Calculations on thiophosphoryl trifluoride in Pmn2_1 (under an applied pressure of 1 GPa) with HSE06+D3 (remark: doubtful: two programs disagree under rVV10) yield a lattice constant a of 6.523 Å and a change in volume of -10.13 %.